Relaxed structures from a DFT study of Al on Hf's site in a stack of monoclinic HfO2(010) between TiN(001) electrodes with 3.7 more O per nm²

They can include metastable forms and reference structures, such as a clean host or a free molecule. Learned potentials proposed many of the starting structures, and made any amorphous part.

A periodic cell (AlHf55N60O120Ti60), relaxed in r2SCAN:
296
Lattice="10.59 0 0 3.6134 10.0883 0 -0.6001 1.0899 30.2853" pbc="T T T"
N 8.748 0.36 0.069
N 4.669 1.216 0.108
N 11.136 2.065 0.103
N 7.017 2.896 0.106
N 2.927 3.756 0.079
N 9.392 4.549 0.137
N 11.79 6.219 0.082
N 7.654 7.096 0.095
N 3.516 7.977 0.07
N 10.01 8.757 0.143
N 5.901 9.662 0.106
N 5.297 5.443 0.162
N 6.718 0.797 2.123
N 2.602 1.645 2.116
N 9.083 2.475 2.12
N 4.967 3.317 2.121
N 11.456 4.157 2.127
N 3.233 5.854 2.122
N 9.707 6.662 2.122
N 5.595 7.544 2.111
N 12.066 8.35 2.114
N 7.964 9.203 2.148
N 3.843 10.053 2.114
Ti 8.775 0.364 2.17
Ti 4.662 1.202 2.189
Ti 11.136 2.063 2.168
Ti 7.025 2.91 2.192
Ti 2.908 3.751 2.178
Ti 9.399 4.566 2.192
N 7.337 5 2.152
Ti 5.291 5.436 2.2
Ti 11.768 6.242 2.189
Ti 7.649 7.103 2.196
Ti 3.533 7.968 2.181
Ti 10.012 8.768 2.195
Ti 5.9 9.641 2.181
Ti 5.596 7.538 4.246
Ti 12.067 8.37 4.25
N 8.772 0.378 4.276
Ti 6.721 0.793 4.278
N 4.66 1.22 4.276
Ti 2.599 1.647 4.271
N 11.138 2.062 4.275
Ti 9.089 2.471 4.256
N 7.029 2.897 4.283
Ti 4.968 3.318 4.253
N 2.916 3.748 4.268
Ti 11.457 4.158 4.299
N 9.397 4.574 4.282
Ti 7.338 4.99 4.305
N 5.284 5.427 4.28
Ti 3.232 5.854 4.278
N 11.762 6.264 4.277
Ti 9.702 6.674 4.271
N 7.649 7.101 4.273
N 3.537 7.954 4.269
N 10.017 8.781 4.284
Ti 7.966 9.209 4.298
N 5.905 9.631 4.269
Ti 3.845 10.057 4.293
Ti 8.774 0.376 6.383
N 6.718 0.795 6.435
Ti 4.658 1.237 6.362
N 2.602 1.643 6.426
Ti 0.545 2.077 6.38
N 9.091 2.475 6.435
Ti 7.035 2.886 6.371
N 4.97 3.324 6.403
Ti 2.921 3.761 6.357
N 11.457 4.179 6.436
Ti 9.402 4.561 6.371
N 7.339 4.984 6.44
Ti 5.284 5.426 6.356
N 3.226 5.866 6.43
Ti 11.756 6.288 6.364
N 9.701 6.674 6.43
Ti 7.643 7.091 6.353
N 5.597 7.528 6.398
Ti 3.534 7.962 6.36
N 12.068 8.372 6.421
Ti 10.027 8.777 6.374
N 7.968 9.21 6.43
Ti 5.909 9.617 6.358
N 3.851 10.053 6.43
N 8.773 0.373 8.448
N 4.652 1.223 8.44
N 7.034 2.864 8.442
N 2.924 3.772 8.408
N 7.637 7.085 8.391
N 3.541 7.981 8.41
N 5.917 9.632 8.443
N 0.572 2.081 8.477
N 9.419 4.553 8.483
N 5.278 5.431 8.458
N 11.732 6.313 8.471
N 10.01 8.773 8.47
Ti 6.76 0.86 8.596
Ti 2.571 1.597 8.57
Ti 11.516 4.246 8.607
Ti 7.305 4.904 8.598
Ti 3.265 5.957 8.598
Ti 9.639 6.624 8.599
Ti 7.989 9.262 8.568
Ti 3.822 9.974 8.589
Ti 9.187 2.494 8.719
Ti 4.863 3.338 8.655
Ti 5.707 7.51 8.659
Ti 11.966 8.36 8.764
O 2.377 1.506 10.544
O 4.799 3.249 10.454
O 1.258 4.274 10.534
O 7.302 4.506 10.501
O 3.216 6.414 10.474
O 9.258 6.664 10.484
O 5.811 7.599 10.461
O 8.189 9.355 10.53
O 7.012 0.963 10.577
O 9.458 2.268 10.594
O 11.688 8.579 10.641
O 3.592 9.832 10.553
Hf 0.806 2.511 11.484
Hf 6.38 2.74 11.487
Hf 4.239 8.074 11.529
Hf 9.765 8.366 11.517
Hf 12.423 10.489 11.676
Hf 7.117 10.499 11.912
Hf 2.547 5.318 12.031
Hf 8.062 5.621 12
O 5.069 1.515 12.599
O 10.271 1.454 12.799
O 4.121 6.562 12.824
O 5.635 9.205 12.773
O 9.517 6.836 12.878
O 7.677 1.732 13.006
O 1.139 3.976 13.004
O 6.532 4.132 12.983
O 9.103 4.304 13.047
O 2.959 9.074 12.991
O 10.973 9.296 13.006
O 2.292 1.638 13.1
O 3.757 4.123 13.096
O 8.325 9.173 13.072
O 6.835 6.631 13.19
O 12.141 6.561 13.209
Hf 5.24 5.412 14.041
Hf 10.556 5.481 14.059
Hf 4.4 10.434 14.064
Hf 9.723 10.528 14.1
Hf 2.574 3.184 14.517
Hf 7.937 3.221 14.484
Hf 7.066 8.185 14.502
Hf 12.316 8.291 14.541
O 0.945 2.046 15.234
O 6.238 2.143 15.159
O 5.371 7.139 15.21
O 10.699 7.169 15.255
O 9.34 4.545 15.549
O 3.168 9.62 15.521
O 5.85 9.596 15.512
O 8.514 9.599 15.542
O 4.042 4.539 15.574
O 1.379 4.57 15.566
O 6.692 4.573 15.575
O 11.2 9.665 15.745
O 3.602 2.039 15.82
O 8.858 2.047 15.844
O 2.717 7.108 15.858
O 8.023 7.115 15.881
Hf 10.531 3.142 16.614
Hf 5.255 3.154 16.622
Hf 4.346 8.205 16.621
Hf 9.72 8.22 16.672
Hf 7.076 10.472 17.038
Al 12.519 10.641 16.959
Hf 2.642 5.429 17.064
Hf 7.944 5.419 17.069
O 5.155 1.446 17.749
O 10.421 1.439 17.711
O 4.316 6.507 17.784
O 9.623 6.459 17.769
O 1.212 4.021 18.089
O 6.512 4.016 18.092
O 5.598 9.08 18.077
O 8.229 9.085 18.129
O 2.879 9.15 18.06
O 3.86 4.023 18.157
O 9.147 4.003 18.15
O 10.789 8.885 18.269
O 7.863 1.323 18.378
O 2.493 1.45 18.451
O 6.971 6.489 18.482
O 12.28 6.472 18.5
Hf 9.751 10.427 19.148
Hf 4.369 10.465 19.139
Hf 5.292 5.402 19.197
Hf 10.579 5.407 19.208
Hf 7.897 3.043 19.562
Hf 2.579 3.135 19.616
Hf 7.022 8.202 19.623
Hf 12.307 8.233 19.572
O 6.201 2.044 20.317
O 0.873 2.066 20.319
O 5.35 7.099 20.349
O 10.653 7.068 20.39
O 3.166 9.572 20.635
O 1.374 4.501 20.749
O 4.025 4.526 20.667
O 6.674 4.492 20.733
O 9.317 4.506 20.673
O 5.802 9.573 20.723
O 8.461 9.563 20.652
O 11.105 9.573 20.775
O 8.855 2.047 21.044
O 2.699 7.114 21.044
O 7.992 7.106 21.047
O 3.538 2.064 21.053
Hf 4.37 8.185 21.739
Hf 5.239 3.134 21.752
Hf 10.53 3.128 21.768
Hf 9.688 8.174 21.761
Hf 2.627 5.416 22.186
Hf 7.929 5.41 22.184
Hf 7.074 10.437 22.183
Hf 12.376 10.453 22.205
O -0.126 1.446 22.971
O 5.136 1.47 22.956
O 4.305 6.494 22.953
O 9.597 6.494 22.975
O 5.638 9.036 23.245
O 1.199 3.985 23.289
O 3.835 4.006 23.28
O 6.481 4.012 23.297
O 9.156 4.038 23.31
O 10.949 9.046 23.28
O 2.991 9.064 23.273
O 8.286 9.071 23.253
O 7.792 1.487 23.582
O 1.625 6.479 23.585
O 6.947 6.475 23.616
O 2.496 1.392 23.661
Hf 5.27 5.414 24.331
Hf 9.757 10.443 24.303
Hf 10.59 5.395 24.358
Hf 4.422 10.374 24.354
Hf 2.613 3.091 24.765
Hf 7.926 3.188 24.77
Hf 7.094 8.2 24.786
Hf 12.371 8.158 24.784
O 5.491 6.983 25.635
O 10.78 7.08 25.647
O 6.421 1.913 25.704
O 8.576 9.506 25.725
O 1.054 1.795 25.82
O 4.003 4.445 25.761
O 3.244 9.314 25.783
O 5.811 9.485 25.847
O 11.196 9.662 25.833
O 1.36 4.319 25.893
O 9.369 4.552 25.854
O 9.04 2.086 26.031
O 6.698 4.425 26.049
O 2.8 6.786 25.973
O 8.215 7.06 26.007
O 3.66 2.009 26.262
Hf 4.272 7.985 26.839
Hf 9.775 8.332 26.817
Hf 5.221 3.125 26.928
Hf 10.505 3.134 27.169
Hf 2.561 5.252 27.349
Hf 8.101 5.557 27.322
Hf 7.928 1.028 27.362
Hf 5.954 10.873 27.359
O 9.859 1.259 28.239
O 11.221 5.046 28.216
O 6.344 2.021 28.282
O 1.709 2.565 28.262
O 8.735 3.782 28.279
O 4.15 4.267 28.307
O 5.032 9.107 28.331
O 11.075 9.352 28.3
O 6.519 6.02 28.374
O 3.077 6.963 28.361
O 9.107 7.219 28.361
O 7.536 10.347 28.381
Ti 10.953 5.261 30.093
Ti 3.148 11.124 30.124
Ti 1.962 2.668 30.245
Ti 8.51 3.642 30.248
Ti 6.626 6.108 30.182
Ti 2.694 6.996 30.246
Ti 9.068 7.664 30.248
Ti 5.028 8.713 30.241
Ti 11.408 9.374 30.236
Ti 7.47 10.278 30.184
Ti 6.148 1.932 30.269
Ti 4.345 4.357 30.273

A periodic cell (AlHf55N60O120Ti60), relaxed in r2SCAN:
296
Lattice="10.59 0 0 3.6134 10.0883 0 -0.6001 1.0899 30.2853" pbc="T T T"
N 8.745 0.363 0.072
N 4.665 1.218 0.11
N 11.133 2.067 0.105
N 7.013 2.898 0.109
N 2.924 3.758 0.082
N 9.388 4.552 0.139
N 11.787 6.222 0.083
N 7.651 7.098 0.097
N 3.512 7.979 0.071
N 10.007 8.759 0.144
N 5.897 9.666 0.109
N 5.294 5.445 0.164
N 6.714 0.799 2.125
N 2.598 1.647 2.117
N 9.079 2.477 2.121
N 4.963 3.32 2.123
N 11.452 4.159 2.13
N 3.228 5.856 2.124
N 9.703 6.664 2.125
N 5.591 7.546 2.113
N 12.062 8.353 2.116
N 7.96 9.205 2.149
N 3.838 10.055 2.115
Ti 8.771 0.366 2.172
Ti 4.658 1.204 2.19
Ti 11.132 2.065 2.169
Ti 7.021 2.913 2.194
Ti 2.903 3.753 2.179
Ti 9.395 4.569 2.193
N 7.333 5.002 2.155
Ti 5.288 5.439 2.201
Ti 11.763 6.244 2.19
Ti 7.645 7.105 2.197
Ti 3.528 7.97 2.182
Ti 10.009 8.77 2.196
Ti 5.895 9.643 2.182
Ti 5.591 7.54 4.247
N 8.767 0.38 4.278
Ti 6.716 0.795 4.281
N 4.655 1.222 4.276
Ti 2.594 1.649 4.271
N 11.133 2.064 4.276
Ti 9.084 2.473 4.257
N 7.024 2.899 4.284
Ti 4.963 3.32 4.254
N 2.912 3.75 4.269
Ti 11.452 4.16 4.3
N 9.392 4.576 4.284
Ti 7.333 4.991 4.309
N 5.279 5.428 4.281
Ti 3.227 5.856 4.281
N 11.757 6.266 4.277
Ti 9.697 6.676 4.276
N 7.644 7.103 4.273
N 3.532 7.956 4.271
Ti 12.062 8.372 4.252
N 10.013 8.782 4.285
Ti 7.961 9.211 4.298
N 5.9 9.633 4.269
Ti 3.84 10.06 4.294
Ti 8.769 0.38 6.384
N 6.713 0.796 6.437
Ti 4.652 1.239 6.362
N 2.596 1.645 6.426
Ti 0.538 2.079 6.38
N 9.085 2.477 6.437
Ti 7.03 2.886 6.373
N 4.965 3.325 6.405
Ti 2.914 3.762 6.357
N 11.452 4.18 6.439
Ti 9.397 4.559 6.373
N 7.333 4.985 6.443
Ti 5.278 5.426 6.357
N 3.221 5.868 6.431
Ti 11.752 6.287 6.365
N 9.696 6.675 6.431
Ti 7.636 7.095 6.353
N 5.591 7.53 6.398
Ti 3.53 7.964 6.361
N 12.063 8.374 6.425
Ti 10.022 8.781 6.375
N 7.962 9.212 6.43
Ti 5.903 9.62 6.357
N 3.845 10.056 6.43
N 8.766 0.378 8.45
N 4.645 1.224 8.438
N 7.029 2.864 8.448
N 2.918 3.773 8.41
N 7.632 7.086 8.389
N 3.536 7.983 8.414
N 5.912 9.633 8.441
N 0.564 2.083 8.477
N 9.413 4.552 8.487
N 5.274 5.429 8.459
N 11.727 6.311 8.472
N 10.003 8.774 8.471
Ti 6.753 0.86 8.595
Ti 2.567 1.601 8.57
Ti 11.509 4.244 8.613
Ti 7.299 4.904 8.588
Ti 3.259 5.954 8.593
Ti 9.636 6.628 8.582
Ti 7.982 9.264 8.568
Ti 3.819 9.981 8.59
Ti 9.181 2.494 8.729
Ti 4.857 3.34 8.652
Ti 5.701 7.51 8.656
Ti 11.964 8.361 8.754
O 2.374 1.504 10.537
O 4.79 3.238 10.456
O 1.252 4.263 10.542
O 7.29 4.508 10.512
O 3.216 6.405 10.472
O 9.255 6.67 10.478
O 5.81 7.596 10.454
O 8.183 9.365 10.528
O 3.595 9.854 10.544
O 6.992 0.961 10.59
O 9.446 2.27 10.606
O 11.69 8.58 10.63
Hf 0.806 2.5 11.504
Hf 6.379 2.75 11.476
Hf 4.225 8.076 11.51
Hf 9.771 8.375 11.499
Hf 12.424 10.491 11.681
Hf 7.107 10.506 11.913
Hf 2.55 5.305 12.025
Hf 8.083 5.65 11.971
O 5.051 1.549 12.644
O 10.26 1.454 12.826
O 4.12 6.575 12.825
O 5.625 9.208 12.752
O 9.537 6.846 12.878
O 2.922 9.067 12.923
O 7.642 1.743 13.033
O 1.143 3.968 13.017
O 6.526 4.111 13.008
O 9.121 4.32 13.018
O 10.95 9.305 12.989
O 2.282 1.651 13.073
O 3.762 4.128 13.089
O 8.32 9.183 13.064
O 12.155 6.549 13.209
O 6.844 6.622 13.167
Hf 5.236 5.425 14.04
Hf 10.576 5.476 14.079
Hf 4.415 10.413 14.076
Hf 9.704 10.515 14.062
Hf 7.979 3.3 14.428
Hf 2.6 3.166 14.519
Hf 7.084 8.161 14.508
Hf 12.379 8.246 14.525
O 5.426 7.096 15.223
O 1.049 1.981 15.301
O 10.741 7.152 15.272
O 3.268 9.447 15.417
O 6.528 1.921 15.514
O 9.356 4.546 15.548
O 5.9 9.58 15.483
O 8.546 9.556 15.544
O 1.404 4.534 15.57
O 4.057 4.505 15.568
O 6.69 4.498 15.567
O 11.165 9.653 15.624
O 3.746 1.982 15.712
O 9.003 2.064 15.693
O 2.74 7.051 15.854
O 8.052 7.083 15.873
Al 7.907 1.042 16.567
Hf 4.369 8.192 16.648
Hf 10.576 3.051 16.671
Hf 5.24 3.159 16.667
Hf 9.736 8.183 16.68
Hf 7.106 10.45 17.032
Hf 2.65 5.41 17.07
Hf 7.954 5.406 17.073
O 4.372 6.418 17.734
O 5.111 1.448 17.805
O 9.626 6.462 17.784
O 10.439 1.51 17.868
O 5.714 9.082 18.039
O 1.231 4.03 18.11
O 6.513 4.037 18.1
O 9.147 4.01 18.148
O 8.287 9.072 18.142
O 3.872 3.974 18.152
O 3.176 8.897 18.24
O 10.865 8.983 18.198
O 7.697 1.482 18.256
O 2.503 1.455 18.418
O 7.001 6.479 18.497
O 12.289 6.477 18.49
Hf 4.383 10.438 19.12
Hf 5.296 5.407 19.202
Hf 10.599 5.407 19.214
Hf 9.731 10.415 19.19
Hf 12.353 8.249 19.549
Hf 2.581 3.107 19.625
Hf 7.894 3.1 19.594
Hf 7.033 8.198 19.619
O 6.227 2.04 20.35
O 5.352 7.103 20.339
O 0.935 2.035 20.391
O 10.655 7.086 20.369
O 4.031 4.518 20.666
O 6.69 4.493 20.744
O 9.326 4.511 20.677
O 3.161 9.615 20.694
O 5.819 9.555 20.728
O 8.462 9.562 20.665
O 11.106 9.592 20.747
O 1.378 4.507 20.751
O 3.574 2.046 21.046
O 8.872 2.043 21.01
O 2.704 7.123 21.043
O 8 7.108 21.058
Hf 4.372 8.198 21.733
Hf 5.241 3.131 21.762
Hf 10.543 3.116 21.764
Hf 9.701 8.168 21.756
Hf 2.632 5.424 22.18
Hf 7.937 5.422 22.199
Hf 7.069 10.435 22.192
Hf 12.383 10.453 22.196
O 4.31 6.5 22.949
O -0.152 1.463 23.003
O 5.119 1.48 22.983
O 9.608 6.498 22.977
O 1.202 3.986 23.291
O 3.833 4.013 23.28
O 6.479 4.022 23.305
O 9.157 4.046 23.316
O 5.634 9.042 23.253
O 2.992 9.067 23.286
O 8.289 9.074 23.257
O 10.955 9.052 23.267
O 7.777 1.5 23.571
O 1.63 6.479 23.585
O 6.95 6.482 23.624
O 2.48 1.399 23.656
Hf 5.267 5.423 24.331
Hf 9.759 10.443 24.299
Hf 10.596 5.391 24.359
Hf 4.412 10.379 24.358
Hf 2.613 3.095 24.76
Hf 7.927 3.186 24.765
Hf 7.093 8.208 24.789
Hf 12.375 8.159 24.783
O 5.492 6.988 25.639
O 10.782 7.08 25.646
O 6.426 1.908 25.714
O 8.577 9.508 25.728
O 1.053 1.798 25.828
O 4.006 4.447 25.762
O 3.241 9.317 25.794
O 11.197 9.66 25.829
O 1.362 4.321 25.894
O 9.373 4.554 25.859
O 5.809 9.489 25.852
O 9.041 2.087 26.03
O 2.804 6.787 25.974
O 8.215 7.063 26.008
O 6.7 4.424 26.052
O 3.66 2.011 26.26
Hf 4.273 7.988 26.842
Hf 9.775 8.331 26.815
Hf 5.221 3.125 26.926
Hf 10.503 3.137 27.167
Hf 2.563 5.254 27.348
Hf 8.096 5.556 27.316
Hf 7.922 1.03 27.355
Hf 5.954 10.878 27.358
O 9.855 1.263 28.241
O 11.221 5.05 28.217
O 6.342 2.025 28.286
O 1.709 2.57 28.266
O 8.733 3.786 28.282
O 4.15 4.268 28.309
O 5.031 9.111 28.335
O 11.072 9.355 28.3
O 6.517 6.023 28.375
O 3.075 6.965 28.364
O 9.106 7.222 28.362
O 7.534 10.352 28.385
Ti 10.95 5.263 30.09
Ti 3.144 11.127 30.122
Ti 1.958 2.671 30.244
Ti 8.507 3.645 30.247
Ti 6.624 6.111 30.18
Ti 2.69 6.999 30.246
Ti 9.065 7.666 30.244
Ti 5.024 8.715 30.241
Ti 11.404 9.377 30.235
Ti 7.466 10.28 30.185
Ti 6.145 1.934 30.268
Ti 4.342 4.358 30.273

A periodic cell (AlHf55N60O120Ti60), relaxed in HSE06:
296
Lattice="10.59 0 0 3.6134 10.0883 0 -0.6001 1.0899 30.2853" pbc="T T T"
Ti 6.762 0.861 0.016
Ti 4.93 3.253 0.021
N 8.742 0.364 0.113
N 4.668 1.22 0.143
N 11.137 2.064 0.138
N 7.016 2.892 0.142
N 2.934 3.752 0.118
N 11.79 6.223 0.111
N 7.652 7.098 0.124
N 3.514 7.976 0.1
N 5.896 9.662 0.143
N 9.396 4.549 0.171
N 5.296 5.447 0.191
N 10.011 8.753 0.173
N 6.719 0.798 2.124
N 2.6 1.643 2.118
N 9.085 2.478 2.122
N 4.966 3.318 2.125
N 11.46 4.159 2.124
N 3.233 5.857 2.124
N 9.707 6.659 2.122
N 5.595 7.546 2.113
N 12.064 8.349 2.115
N 3.838 10.053 2.115
Ti 8.776 0.361 2.207
Ti 4.661 1.199 2.22
Ti 11.133 2.065 2.203
Ti 7.03 2.917 2.224
Ti 2.906 3.755 2.21
Ti 9.406 4.574 2.226
N 7.336 5 2.156
Ti 5.288 5.445 2.228
Ti 11.772 6.24 2.222
Ti 7.651 7.104 2.223
Ti 3.526 7.969 2.214
Ti 10.018 8.759 2.225
N 7.966 9.203 2.153
Ti 5.892 9.635 2.214
Ti 5.604 7.541 4.25
N 8.771 0.38 4.276
Ti 6.716 0.796 4.275
N 4.66 1.221 4.275
Ti 2.604 1.645 4.271
N 11.139 2.062 4.274
Ti 9.086 2.468 4.256
N 7.028 2.897 4.283
Ti 4.968 3.314 4.255
N 2.919 3.747 4.267
Ti 11.46 4.152 4.293
N 9.396 4.575 4.282
Ti 7.329 4.988 4.299
N 5.286 5.427 4.279
Ti 3.243 5.85 4.277
N 11.762 6.265 4.276
Ti 9.691 6.68 4.27
N 7.648 7.103 4.272
N 3.538 7.955 4.269
Ti 12.064 8.378 4.253
N 10.014 8.783 4.284
Ti 7.964 9.216 4.295
N 5.905 9.632 4.268
Ti 3.849 10.062 4.29
Ti 8.776 0.375 6.346
Ti 4.66 1.242 6.33
Ti 0.543 2.081 6.342
Ti 7.044 2.894 6.337
Ti 2.915 3.772 6.326
Ti 9.409 4.562 6.336
Ti 5.283 5.426 6.328
Ti 11.751 6.292 6.329
Ti 7.647 7.084 6.324
Ti 3.525 7.955 6.324
Ti 10.03 8.774 6.34
Ti 5.903 9.612 6.325
N 6.72 0.798 6.431
N 2.601 1.643 6.422
N 9.096 2.477 6.431
N 4.968 3.327 6.396
N 11.459 4.182 6.434
N 7.339 4.983 6.436
N 3.225 5.871 6.427
N 9.701 6.673 6.427
N 5.598 7.529 6.393
N 12.064 8.372 6.423
N 7.968 9.211 6.425
N 3.848 10.051 6.426
N 8.772 0.376 8.411
N 4.652 1.22 8.403
N 0.578 2.078 8.431
N 7.04 2.866 8.403
N 2.923 3.777 8.377
N 5.28 5.431 8.428
N 11.731 6.31 8.44
N 7.639 7.082 8.36
N 3.537 7.981 8.374
N 10.002 8.778 8.428
N 5.917 9.637 8.406
Ti 2.557 1.58 8.536
N 9.42 4.555 8.451
Ti 8.004 9.276 8.533
Ti 6.775 0.881 8.564
Ti 4.848 3.341 8.61
Ti 11.531 4.262 8.581
Ti 7.299 4.892 8.573
Ti 3.269 5.973 8.573
Ti 9.624 6.611 8.571
Ti 5.719 7.513 8.61
Ti 3.809 9.956 8.558
Ti 9.206 2.5 8.682
Ti 11.948 8.358 8.713
O 4.807 3.237 10.402
O 3.212 6.415 10.444
O 9.256 6.665 10.45
O 5.799 7.62 10.406
O 7.029 0.998 10.532
O 2.37 1.494 10.509
O 9.487 2.264 10.546
O 1.264 4.267 10.499
O 7.307 4.503 10.475
O 8.202 9.362 10.498
O 3.577 9.81 10.507
O 11.665 8.591 10.591
Hf 0.817 2.511 11.46
Hf 6.368 2.743 11.466
Hf 4.243 8.072 11.498
Hf 9.766 8.359 11.49
Hf 12.425 10.489 11.635
Hf 7.118 10.491 11.879
Hf 2.552 5.322 12.01
Hf 8.064 5.614 11.981
O 5.071 1.504 12.569
O 5.634 9.209 12.746
O 10.278 1.441 12.756
O 4.129 6.553 12.788
O 9.525 6.824 12.844
O 7.673 1.734 12.982
O 1.145 3.982 12.979
O 6.536 4.138 12.963
O 9.101 4.308 13.046
O 2.956 9.072 12.957
O 10.971 9.3 12.976
O 2.293 1.639 13.071
O 3.754 4.129 13.086
O 8.322 9.173 13.05
O 6.842 6.628 13.176
O 12.146 6.555 13.199
Hf 5.241 5.415 14.027
Hf 10.557 5.482 14.049
Hf 4.401 10.433 14.039
Hf 9.723 10.528 14.076
Hf 2.571 3.181 14.499
Hf 7.932 3.216 14.47
Hf 7.069 8.181 14.489
Hf 12.32 8.288 14.52
O 6.232 2.141 15.138
O 0.939 2.048 15.208
O 5.373 7.141 15.192
O 10.697 7.174 15.235
O 9.339 4.537 15.543
O 3.181 9.598 15.486
O 5.855 9.593 15.497
O 8.518 9.593 15.526
O 4.041 4.534 15.563
O 1.378 4.56 15.557
O 6.692 4.564 15.567
O 11.207 9.658 15.731
O 3.598 2.043 15.816
O 8.855 2.045 15.841
O 2.715 7.107 15.852
O 8.025 7.118 15.877
Hf 10.528 3.135 16.606
Hf 5.253 3.151 16.614
Hf 4.343 8.204 16.61
Hf 9.723 8.22 16.665
Hf 7.077 10.473 17.029
Al 12.505 10.647 16.969
Hf 2.643 5.429 17.056
Hf 7.946 5.42 17.062
O 5.153 1.444 17.741
O 10.418 1.436 17.703
O 4.313 6.504 17.775
O 9.623 6.458 17.762
O 1.21 4.026 18.085
O 6.51 4.021 18.088
O 5.596 9.086 18.069
O 8.228 9.091 18.127
O 2.876 9.157 18.052
O 3.859 4.028 18.155
O 9.146 4.009 18.151
O 10.788 8.895 18.264
O 7.858 1.327 18.383
O 2.491 1.447 18.45
O 6.97 6.485 18.484
O 12.278 6.469 18.499
Hf 4.369 10.467 19.137
Hf 5.291 5.405 19.197
Hf 10.58 5.409 19.208
Hf 9.748 10.43 19.151
Hf 7.893 3.049 19.567
Hf 2.576 3.132 19.615
Hf 7.02 8.199 19.624
Hf 12.302 8.231 19.57
O 6.201 2.048 20.318
O 0.872 2.068 20.319
O 5.348 7.102 20.346
O 10.652 7.073 20.387
O 3.165 9.566 20.634
O 4.024 4.52 20.671
O 6.673 4.488 20.742
O 9.317 4.503 20.68
O 5.804 9.567 20.728
O 8.46 9.557 20.655
O 1.374 4.495 20.756
O 11.105 9.568 20.78
O 3.538 2.066 21.062
O 8.854 2.051 21.053
O 2.699 7.116 21.053
O 7.992 7.108 21.058
Hf 4.368 8.185 21.746
Hf 5.236 3.133 21.762
Hf 10.529 3.126 21.778
Hf 9.686 8.172 21.769
Hf 2.629 5.418 22.194
Hf 7.932 5.413 22.195
Hf 7.075 10.441 22.192
Hf 12.377 10.457 22.213
O -0.126 1.444 22.977
O 5.138 1.467 22.963
O 4.306 6.492 22.958
O 9.6 6.49 22.98
O 1.198 3.99 23.304
O 3.835 4.013 23.296
O 6.481 4.018 23.311
O 9.156 4.043 23.329
O 5.638 9.045 23.255
O 2.991 9.07 23.28
O 8.287 9.077 23.265
O 10.949 9.055 23.29
O 7.796 1.485 23.607
O 1.628 6.475 23.605
O 6.949 6.473 23.636
O 2.498 1.394 23.68
Hf 5.27 5.417 24.346
Hf 9.759 10.446 24.321
Hf 10.59 5.396 24.378
Hf 4.426 10.378 24.369
Hf 2.61 3.092 24.788
Hf 7.927 3.188 24.793
Hf 7.092 8.198 24.8
Hf 12.369 8.157 24.794
O 5.484 6.987 25.649
O 6.422 1.913 25.732
O 10.774 7.087 25.655
O 8.579 9.501 25.736
O 1.058 1.793 25.843
O 4.006 4.446 25.781
O 3.246 9.31 25.786
O 1.36 4.316 25.922
O 9.368 4.556 25.878
O 5.807 9.48 25.867
O 11.19 9.656 25.857
O 2.793 6.798 26.006
O 8.207 7.072 26.043
O 9.034 2.1 26.073
O 6.697 4.42 26.072
O 3.659 2.02 26.289
Hf 9.77 8.329 26.838
Hf 4.269 7.992 26.859
Hf 5.219 3.133 26.958
Hf 10.503 3.136 27.212
Hf 7.918 1.029 27.387
Hf 2.56 5.26 27.377
Hf 8.095 5.561 27.352
Hf 5.965 10.87 27.38
O 9.831 1.266 28.286
O 6.351 2.035 28.316
O 1.693 2.534 28.305
O 8.749 3.806 28.322
O 4.138 4.261 28.338
O 11.243 5.037 28.263
O 11.067 9.36 28.334
O 6.53 6.001 28.426
O 3.08 6.963 28.395
O 9.112 7.218 28.389
O 5.027 9.111 28.357
O 7.528 10.363 28.432
Ti 10.971 5.266 30.141
Ti 6.613 6.107 30.228
Ti 7.485 10.277 30.227
Ti 3.129 11.118 30.162
Ti 1.946 2.65 30.277
Ti 8.524 3.662 30.28
Ti 2.71 7.011 30.274
Ti 9.064 7.65 30.272
Ti 5.035 8.727 30.265
Ti 11.392 9.359 30.262
